compound & space group & functional & result \\
\hline
orthorhombic Al2Au2Ba3 & Immm & r2SCAN & average partial charge on barium by Bader partitioning 1.15 e; average partial charge on gold by Bader partitioning -2.05 e; average partial charge on aluminum by Bader partitioning 0.32 e \\
monoclinic Cu2TlF4 & C2/c & r2SCAN+U & average partial charge on thallium by Bader partitioning 0.89 e; average partial charge on copper by Bader partitioning 1.06 e; average partial charge on fluorine by Bader partitioning -0.76 e \\
cubic RuYKH6 & F-43m & r2SCAN & average partial charge on potassium by Bader partitioning 0.73 e; average partial charge on yttrium by Bader partitioning 2.05 e; average partial charge on ruthenium by Bader partitioning 0.06 e; average partial charge on hydrogen by Bader partitioning -0.47 e \\
tetragonal CuTl2CsBr5 & I422 & r2SCAN+U+rVV10 & average partial charge on cesium by Bader partitioning 0.84 e; average partial charge on thallium by Bader partitioning 0.72 e; average partial charge on copper by Bader partitioning 0.73 e; average partial charge on bromine by Bader partitioning -0.60 e \\
rhombohedral Mo2VCrO6 & R3 & r2SCAN+U & average partial charge on chromium by Bader partitioning 1.85 e; average partial charge on vanadium by Bader partitioning 1.92 e; average partial charge on molybdenum by Bader partitioning 1.98 e; average partial charge on oxygen by Bader partitioning -1.29 e \\
trigonal Sn2Cu2Ca3P4 & P-3m1 & r2SCAN+rVV10 & average partial charge on calcium by Bader partitioning 1.43 e; average partial charge on copper by Bader partitioning -0.09 e; average partial charge on tin by Bader partitioning 0.65 e; average partial charge on phosphorus by Bader partitioning -1.35 e \\
NdB4 & P4/mbm & r2SCAN & average partial charge on neodymium by Bader partitioning 1.64 e; average partial charge on boron by Bader partitioning -0.41 e \\
monoclinic CrGaF4 & C2/c & r2SCAN+U & average partial charge on gallium by Bader partitioning 0.91 e; average partial charge on chromium by Bader partitioning 2.08 e; average partial charge on fluorine by Bader partitioning -0.75 e \\